Relaxed structures from a DFT study of As on Si's site near the interface of SiO2 on Si3N4

They can include metastable forms and reference structures, such as a clean host or a free molecule. Learned potentials proposed many of the starting structures, and made any amorphous part.

A periodic cell (AsH22N162O150Si193, charge -1), relaxed in HSE06:
528
Lattice="11.3 11.3 0 -11.3 11.3 0 0.0291 0.0511 25.4063" pbc="T T T"
O 8.463 8.91 0.072
O -4.999 10.15 0.13
Si -4.431 8.632 0.236
O 6.342 10.209 0.183
O -2.286 5.911 0.344
N 1.807 6.539 0.283
Si 6.914 8.69 0.298
Si -8.081 9.729 0.299
Si 3.217 9.783 0.321
O -0.827 10.616 0.341
N -0.587 7.906 0.434
O 10.548 10.607 0.366
O -2.279 17.212 0.37
N 1.808 17.769 0.359
N -0.56 19.174 0.454
Si -1.709 2.195 0.712
Si -1.666 13.563 0.707
O 5.032 6.053 0.836
N -7.092 8.374 0.807
N 4.23 8.473 0.849
O 5.014 17.223 0.792
N 1.673 9.321 0.878
N 1.693 20.557 0.886
Si 1.103 1.938 0.989
O -0.276 2.848 1.02
O -0.217 14.262 0.957
Si 3.438 3.898 1.08
N -7.523 11.145 1.07
N 3.776 11.197 1.115
Si 1.15 13.335 1.074
Si 6.142 16.095 1.088
Si -5.21 16.166 1.06
O 2.542 2.563 1.34
N -3.018 3.069 1.318
Si -5.792 10.93 1.265
Si 5.505 10.942 1.316
N -2.999 14.417 1.277
Si 3.484 15.139 1.346
Si -1.276 6.627 1.387
Si -1.285 17.927 1.42
N -5.052 12.373 1.569
N -6.261 14.858 1.615
N 6.257 12.367 1.666
O 2.55 13.856 1.694
N -4.661 7.977 1.828
N 5.092 14.832 1.75
Si 1.538 6.132 1.875
N 6.652 8.039 1.883
Si -0.695 11.143 1.901
Si 10.635 11.132 1.93
N 9.237 12.127 1.874
N -2.052 12.195 1.856
N -0.088 5.517 1.971
N -0.09 16.819 2.012
Si 1.53 17.438 1.98
Si -3.552 12.928 2.059
Si 7.768 12.887 2.134
N 2.712 4.943 2.23
N 0.665 12.2 2.23
N 0.712 0.867 2.257
N -4.169 5.288 2.425
Si -6.253 8.438 2.371
Si 5.047 8.477 2.401
N 2.719 16.27 2.355
N -4.203 16.613 2.417
Si 1.306 9.206 2.566
Si -5.831 13.52 2.631
Si 1.316 20.496 2.581
Si -3.251 3.896 2.811
N -6.088 10.082 2.788
N 5.206 10.111 2.846
Si 5.517 13.484 2.759
Si -3.287 15.222 2.776
Si -3.889 6.929 2.943
N -2.137 7.111 2.889
H -1.024 9.058 2.934
N -0.319 9.783 2.862
Si -7.549 11.038 2.858
Si 3.75 11.054 2.9
N -2.146 18.407 2.91
N -0.304 21.062 2.882
N 1.483 7.547 3.034
Si -3.907 18.245 2.957
H -1.014 20.342 2.953
N 1.485 18.846 3.089
Si -0.29 4.611 3.413
N -4.279 13.892 3.37
H 3.624 6.942 3.46
N -8.901 10.184 3.514
N 2.377 10.201 3.517
N 7.075 13.87 3.455
Si -0.329 15.922 3.455
H 3.601 18.253 3.474
N -7.03 12.608 3.563
N 0.922 3.424 3.693
N -1.784 3.849 3.732
N -6.885 7.507 3.685
N 4.409 7.528 3.699
N 4.293 12.599 3.657
N -1.827 15.159 3.72
Si 0.729 1.703 3.823
Si 2.43 4.246 3.756
Si 0.701 13.004 3.838
N 0.869 14.734 3.754
Si 2.374 15.547 3.863
H -1.551 1.886 4.098
H -1.59 13.142 4.073
N -0.815 1.307 4.465
Si -1.625 6.707 4.517
N -0.84 12.594 4.461
Si -1.648 18.013 4.541
N -0.119 5.985 4.62
N -4.467 7.374 4.573
N 6.83 7.379 4.593
N 2.45 5.668 4.657
Si 1.363 6.909 4.667
N 2.414 16.975 4.743
N -0.141 17.297 4.651
Si 1.339 18.221 4.73
N 3.457 3.532 4.941
N -9.329 12.446 4.913
N 1.947 12.448 4.919
N 3.415 14.832 5.018
N -2.847 5.55 5.104
Si -9.399 10.723 5.095
Si 1.886 10.72 5.098
Si -7.766 13.172 5.07
Si 3.51 13.17 5.122
N -2.861 16.851 5.129
Si -6.05 7.207 5.151
Si 5.244 7.213 5.155
H -3.918 13.772 5.187
H 7.431 13.778 5.201
Si -2.245 4.02 5.447
Si -2.279 15.307 5.437
N 0.321 10.412 5.677
N 0.333 21.717 5.674
N -2.023 7.772 5.834
Si -1.018 11.608 5.781
Si 10.291 11.614 5.779
Si 3.309 4.985 5.909
Si -3.502 6.842 5.908
N -3.256 14.002 5.938
Si -3.516 18.144 5.93
N -2.036 19.074 5.856
N 4.864 5.67 6.012
N 8.079 14.018 5.964
Si 3.308 16.297 5.968
N 4.871 16.966 6.016
N 1.874 7.677 6.175
N -8.226 10.14 6.239
N 3.062 10.141 6.244
N 1.858 18.999 6.219
N -2.379 10.677 6.271
N 8.926 10.683 6.271
H -0.442 16.258 6.333
H -0.416 4.982 6.354
H -5.746 10.666 6.418
H 5.546 10.671 6.426
N -1.106 4.302 6.648
N -6.232 8.27 6.551
N 5.064 8.278 6.553
N -1.117 15.561 6.627
N -7.112 12.837 6.657
N 4.169 12.832 6.696
Si -7.941 8.523 6.795
Si 3.353 8.515 6.778
Si -2.001 9.077 6.881
Si -2.007 20.385 6.89
Si -7.019 11.135 6.958
Si 4.272 11.128 6.972
N -0.571 0.846 7.324
N 2.277 5.154 7.328
N -0.573 12.146 7.323
N -4.289 6.549 7.384
Si 0.353 10.636 7.38
N 2.286 16.474 7.382
Si -5.516 16.572 7.422
Si 5.8 16.57 7.422
N -4.304 17.853 7.402
Si 0.356 21.936 7.377
Si -3.834 13.785 7.535
Si 7.476 13.791 7.546
N -5.236 14.844 7.643
N 6.067 14.841 7.648
Si 1.833 6.779 7.705
N -3.601 9.153 7.73
N 7.69 9.163 7.733
Si -3.319 10.887 7.741
Si 7.98 10.896 7.74
Si 1.836 18.096 7.745
Si -4.967 8.127 7.84
Si 6.322 8.137 7.843
N -0.54 9.279 7.946
N -4.503 12.164 7.91
N 6.798 12.171 7.914
N -0.542 20.583 7.95
N -9.666 11.505 8.138
N 1.629 11.505 8.144
Si -6.62 13.844 8.067
Si 4.68 13.846 8.088
Si -1.039 3.793 8.238
Si -1.043 15.085 8.226
N 0.592 3.152 8.272
N 3.16 7.681 8.307
N 0.593 14.453 8.271
N 3.174 18.993 8.327
Si 0.537 1.49 8.409
Si 0.533 12.79 8.411
N -2.366 2.716 8.507
N -2.374 14.01 8.492
Si 1.967 4.063 8.604
Si 1.961 15.363 8.631
N -7.084 10.847 8.688
N 4.213 10.842 8.701
N 4.894 5.538 8.841
N 4.916 16.842 8.842
N 0.59 6.943 8.916
N -8.03 14.382 8.864
N 3.272 14.392 8.886
N 0.592 18.254 8.946
N -2.425 11.157 9.183
N 8.877 11.159 9.182
Si -5.636 11.67 9.225
Si 5.664 11.669 9.23
Si 0.247 8.593 9.286
Si 0.241 19.906 9.298
Si 4.292 7.015 9.426
Si -8.703 10.969 9.424
Si 2.594 10.966 9.43
Si 4.308 18.313 9.434
N -5.671 8.142 9.457
N 5.612 8.146 9.455
N -1.073 4.86 9.58
Si -1.893 12.755 9.57
Si 9.415 12.753 9.573
N -1.073 16.155 9.569
H -6.026 16.286 9.599
H 5.287 16.282 9.599
N -6.204 13.159 9.694
N 5.095 13.155 9.708
N 1.696 9.541 9.858
N 1.694 20.849 9.861
N -0.207 1.26 9.968
N -0.214 12.565 9.967
H -1.906 4.805 10.146
N 1.722 4.837 10.139
H -1.942 16.172 10.081
Si 0.256 5.74 10.184
N 1.707 16.127 10.165
Si 0.248 17.038 10.195
N -4.834 10.649 10.292
N 6.468 10.647 10.292
Si -7.734 13.595 10.399
Si 3.565 13.593 10.414
Si -3.249 11.179 10.671
Si 8.053 11.178 10.67
N -8.887 12.292 10.659
N 2.406 12.291 10.665
Si -5.421 9.135 10.834
Si 5.87 9.135 10.833
N -0.39 8.67 10.879
N -0.391 19.982 10.892
N 3.868 6.491 11.023
H -2.499 7.031 11.036
N -2.858 12.875 10.969
N 8.448 12.872 10.972
N 3.871 17.785 11.027
H -2.495 18.341 11.031
Si 2.932 5.02 11.333
Si 2.929 16.318 11.345
Si 0.658 0.854 11.365
Si 0.649 12.155 11.365
Si 1.175 9.205 11.453
Si 1.181 20.509 11.458
N -7.633 14.772 11.699
N 3.666 14.772 11.712
N -0.124 6.247 11.826
Si -1.322 7.53 11.759
N -0.129 17.55 11.834
Si -1.323 18.837 11.765
O -4.24 8.744 11.915
O 7.053 8.74 11.911
N -6.816 9.16 11.905
N 4.478 9.163 11.906
N -2.591 10.759 12.227
N 8.707 10.754 12.226
Si -7.528 7.629 12.309
Si 3.768 7.63 12.308
N -10.341 10.673 12.269
N 0.946 10.67 12.264
N 2.042 8.011 12.391
N 2.046 19.312 12.391
Si -2.217 12.472 12.481
Si 9.087 12.466 12.483
N -0.506 1.584 12.59
N -0.513 12.89 12.591
O 2.237 5.412 12.763
O 2.238 16.718 12.774
Si 1.158 6.611 12.922
O -5.707 16.027 12.943
O 5.602 16.03 12.944
Si 1.158 17.916 12.927
Si -3.852 9.933 12.999
Si 7.442 9.931 12.991
N -5.202 11.054 13.025
N 6.091 11.054 13.023
N -1.689 8.16 13.311
Si -6.674 10.231 13.303
Si 4.617 10.23 13.304
Si -6.786 14.823 13.25
Si 4.521 14.828 13.256
N -1.694 19.453 13.319
H -1.113 8.97 13.515
O -8.018 11.115 13.502
O 3.268 11.107 13.506
H -1.126 20.267 13.526
O -5.901 13.53 13.582
O 5.402 13.532 13.589
N -6.638 7.047 13.749
N 4.654 7.046 13.748
O -3.264 12.944 13.656
O 8.035 12.939 13.653
Si -9.577 10.743 13.786
Si 1.706 10.739 13.783
Si -5.285 5.957 13.915
O -3.841 6.75 13.888
Si -4.791 12.441 13.944
Si 6.509 12.439 13.943
Si -5.3 17.252 13.92
O -3.852 18.039 13.893
Si 0.117 1.869 14.133
Si 0.112 13.177 14.133
O 1.154 3.093 14.233
O 1.161 14.394 14.212
O 0.839 6.88 14.5
Si -2.883 7.938 14.519
O 0.844 18.191 14.506
Si -2.896 19.23 14.517
O 3.581 3.713 14.61
N 7.569 9.434 14.64
O -10.338 11.874 14.61
O 0.944 11.871 14.607
O 3.586 15.024 14.613
N -3.727 9.439 14.652
O 1.506 9.423 14.666
O 1.534 20.728 14.672
N -6.444 9.54 14.887
N 4.852 9.538 14.887
O -1.067 2.092 15.184
Si -6.774 7.914 15.239
Si 4.517 7.912 15.239
O -1.058 13.424 15.197
O -5.089 5.162 15.324
O -5.116 16.454 15.33
Si 2.234 3.288 15.44
Si 1.527 8.02 15.448
Si 2.231 14.595 15.426
O -4.903 11.83 15.457
O 6.397 11.824 15.455
Si 1.541 19.325 15.453
Si -5.019 10.194 15.632
Si 6.286 10.187 15.619
O 3.046 7.63 15.817
O 3.058 18.925 15.825
O -2.174 7.75 15.956
O -2.204 19.048 15.962
O -5.658 7.397 16.325
O 5.62 7.386 16.332
O -8.884 13.181 16.279
O 2.401 13.183 16.256
O 1.539 4.372 16.477
O 1.532 15.683 16.458
Si -4.956 5.97 16.714
Si -4.989 17.255 16.726
Si -1.069 1.968 16.787
Si -1.065 13.279 16.799
O -0.809 17.095 16.841
O -0.772 5.813 16.874
O 0.825 8.244 16.875
O 0.829 19.55 16.876
O -5.188 9.985 17.244
O 6.148 9.961 17.228
O 8.744 12.832 17.161
O -2.561 12.871 17.173
Si -2.019 18.084 17.245
O 0.085 0.964 17.282
O -3.466 6.107 17.338
Si -1.988 6.8 17.251
O 0.077 12.252 17.276
O -3.494 17.392 17.341
Si 0.215 4.653 17.418
Si -9.61 12.202 17.408
Si 1.683 12.192 17.38
Si 0.209 15.97 17.4
O -0.742 3.369 17.472
O -9.335 10.579 17.511
O 1.971 10.573 17.485
O -0.708 14.661 17.51
O 5.486 16.422 17.743
O -5.849 16.409 17.758
Si 1.234 9.241 18.102
Si 1.216 20.549 18.109
O 4.681 14.093 18.385
Si 7.972 13.072 18.548
O -6.651 14.109 18.522
Si -5.482 10.782 18.636
Si 5.828 10.762 18.609
Si -3.345 13.103 18.557
O 7.278 14.537 18.594
O -4.051 14.558 18.612
O -1.639 7.527 18.668
O -0.188 9.691 18.739
O -4.472 12.005 18.697
O 6.828 11.992 18.697
O 2.262 12.867 18.736
Si 5.807 15.204 18.74
O -1.657 18.809 18.661
O -0.21 20.978 18.748
O -6.929 11.477 18.838
O 4.377 11.462 18.753
O -9.056 12.87 18.775
Si -5.518 15.229 18.799
O 0.593 4.998 18.931
O 0.582 16.382 18.9
Si 3.826 12.939 19.136
O 2.117 8.379 19.178
Si -7.51 12.941 19.245
O 2.097 19.689 19.19
Si -1.307 8.857 19.562
Si -1.339 20.139 19.557
O -2.271 12.815 19.716
O 9.05 12.767 19.7
O -2.727 9.586 19.78
O 8.545 9.576 19.766
O -5.251 9.834 19.935
O 6.022 9.82 19.915
O 5.741 15.923 20.175
O -5.544 15.973 20.218
O 3.832 17.858 20.218
O 3.812 6.544 20.313
Si 0.724 4.961 20.54
Si 2.487 7.477 20.506
Si 0.732 16.264 20.502
Si 2.501 18.765 20.48
O 3.917 13.402 20.678
O 1.84 15.109 20.725
O 1.839 3.84 20.848
Si 7.35 9.832 20.85
O -7.477 13.352 20.803
O 1.261 6.463 20.894
Si -3.918 9.837 20.863
O 1.307 17.736 20.917
O -0.682 8.774 21.067
Si 4.839 16.908 21.085
O -0.731 20.039 21.07
Si 4.84 5.606 21.175
Si -2.339 12.3 21.248
Si 8.932 12.281 21.242
O -0.661 4.544 21.325
O -0.649 15.842 21.291
O -3.633 11.322 21.501
O 7.622 11.324 21.473
Si 3.129 14.536 21.515
O 10.187 11.341 21.628
O -1.058 11.387 21.588
Si 3.088 3.217 21.663
O 2.827 8.511 21.707
O 2.862 19.753 21.72
O 4.041 4.479 22.03
O -5.508 6.531 21.977
O 5.817 6.53 22.04
O -4.019 8.693 22.005
O 7.263 8.713 22.006
O -2.344 13.713 22.042
O 8.881 13.712 21.999
O 3.996 15.832 21.961
Si -0.448 9.996 22.145
Si -0.492 21.25 22.158
O 1.122 10.33 22.366
O 1.092 21.547 22.359
Si -1.279 3.496 22.452
Si -1.268 14.859 22.47
O -0.071 2.516 22.849
O 2.65 13.758 22.819
Si -4.478 7.385 22.875
Si 6.824 7.427 22.924
Si -9.131 9.203 22.964
Si 2.185 9.262 22.978
O -8.725 13.778 22.977
O -0.022 13.996 23.009
O -3.212 6.448 23.266
O -3.176 17.814 23.283
O -1.189 9.528 23.497
O -1.169 20.765 23.537
O -1.976 4.276 23.696
Si 1.401 14.242 23.691
O -1.982 15.639 23.696
Si 1.209 2.662 23.821
O 1.211 8.256 23.79
O 1.462 15.919 23.759
O 1.273 19.438 23.801
O 3.771 6.886 23.97
O 3.682 17.839 24.017
O -8.09 9.821 24.053
O 3.202 9.907 24.075
As 2.343 5.563 24.17
Si -2.955 5.333 24.432
N -5.18 7.78 24.388
Si -2.969 16.689 24.442
N 6.209 7.846 24.456
O 1.094 4.06 24.565
Si 2.549 16.8 24.596
H -1.743 13.116 24.745
H 9.474 13.07 24.746
O 1.197 1.417 24.887
O 1.497 13.195 24.922
O 3.522 4.464 24.976
O -4.367 4.747 25.027
O -4.384 16.111 25.016
Si -6.583 7.163 25.138
Si -1.348 9.297 25.085
Si -1.305 20.598 25.135
Si 4.734 7.275 25.154
O 3.36 15.535 25.203
O -2.866 8.896 25.33
Si 1.075 8.043 25.38
Si 1.087 19.285 25.395
